## Fe₅B₆ (iron boride) (Cmmm, orthorhombic), (010) face, terminated by a half-occupied layer of Fe, with B beneath
r²SCAN results
outward displacement of the outermost Fe atoms relative to the slab centre: -0.33 Å

## β-Si₃N₄, interstitial Fe (Feᵢ) diffusion, +1 charge state, unpaired electrons: 3
RPA+ on HSE06's orbitals results
remark: this method missed its lab check
E_m along [0 0 1]: 0.54 eV

## LiNbO₂ (lithium niobium oxide) (R3m, rhombohedral), N incorporated on the O sublattice, 3a site at x = 0, y = 0, z = 0.59, growth conditions giving the lowest defect formation energy
r²SCAN with HSE06 band edges results
E_f(q = 0, E_F = E_VBM): 1.26 eV
E_f(q = -1, E_F = E_VBM): 1.30 eV

## K₂LiAlP₂ (potassium lithium aluminum phosphide) (Ibam, orthorhombic), (011) face, P-terminated, with K beneath, from the bulk band edges
HSE results
ionization potential (IP): 4.15 eV

## hexagonal BaTiO₃, (101̄2) face, terminated by 2 O, with BaO (out of Ba₄O₄), Ti and O beneath, from the bulk band edges
HSE results
conduction band minimum below the vacuum level: 3.35 eV
experiment: BaTiO3 (phase not stated): electron affinity = 3.82 eV (conduction band minimum relative to vacuum)

## CdZn3Se4 (Amm2), Se on Zn's site, site 4e at 0.5 0.25 0.25
HSE results
remark: further charges may be stable
(+2/+1) defect level above the top of the valence band: 0.11 eV
(+2/+1) defect level below the bottom of the conduction band: 1.92 eV
(+1/0) defect level above the top of the valence band: 0.38 eV
donor ionization energy (+1/0): 1.65 eV
(0/-2) defect level above the top of the valence band: 1.68 eV
(0/-2) defect level below the bottom of the conduction band: 0.35 eV

## BaMgNiF6 (P-31c), (10-11) surface, ending in F over Ni and F, from the bulk band edges
r²SCAN+U results
ionization potential (IP): 7.50 eV

## CaCu₃MnTi₃O₁₂ (Im3̄, cubic), substitutionally disordered alloy
r²SCAN+U results
enthalpy of formation: -2.38 eV per atom

## Sr₄As₂O (I4/mmm, tetragonal), native O interstitial
DD-RSH-CAM results
remark: further charges may be stable
(0/-2) defect level above the top of the valence band: 1.03 eV
(0/-2) defect level below the bottom of the conduction band: 1.04 eV

## Zn₅SeS₄ (I4̄m2, tetragonal), Se-on-Zn antisite, Wyckoff 4e, x = 0, y = 0, z = 0.2
DD-RSH-CAM results
(+2/+1) defect level above the top of the valence band: 0.66 eV
(+2/+1) defect level below the bottom of the conduction band: 3.05 eV
(+1/0) defect level above the top of the valence band: 1.05 eV
donor ionization energy (+1/0): 2.66 eV
acceptor ionization energy (0/-1): 2.49 eV
(0/-1) defect level below the bottom of the conduction band: 1.21 eV

## Zr-Au-In compound Zr₃AuIn₂ (P4/mmm, tetragonal), (103) face, Zr₃AuIn₂-terminated, with Zr₃AuIn₂ beneath
r²SCAN results
outward displacement of the outermost Zr atoms relative to the slab centre: -0.09 Å
outward displacement of the outermost In atoms relative to the slab centre: 0.16 Å
outward displacement of the outermost Au atoms relative to the slab centre: -0.10 Å

## orthorhombic MgSnN₂, Mg-on-Sn antisite, chemical potentials set by the host's decomposition products
r²SCAN with HSE06 band edges results
formation energy for E_F in the middle of the band gap: 3.14 eV

## LaScPt₂Si₂ (lanthanum scandium platinum silicide) (P3̄m1, trigonal), (101̄2) face, Si-terminated, with Pt beneath
r²SCAN results
average surface stress (f_xx + f_yy)/2 (positive in tension): 1.5 N/m

## BaSc₂Te₄ (barium scandium telluride) (Pnma, orthorhombic), I incorporated on the Te sublattice, on the 4c site with fractional coordinates (0.3, 0.25, 0.85)
HSE results
(+1/0) defect level above the top of the valence band: 1.02 eV
donor ionization energy (+1/0): 0.02 eV

## Zr₃Ru₃Ge₂Si (P6̄2m, hexagonal), (0001) face, Zr₃Si-terminated, with Ru₃Ge₂ beneath and, on the other side, Ru₃Ge₂-terminated, with Zr₃Si beneath
r²SCAN results
mean surface excess energy per unit area: 2.55 J m⁻²
mean direction-averaged surface stress (tensile positive): 1.7 N/m

## La₆P₅ (lanthanum phosphide) (C2/m, monoclinic), (101̄) face, La-terminated, with La₄P₅ beneath
r²SCAN+rVV10 results
average surface stress (f_xx + f_yy)/2 (positive in tension): 1.0 N/m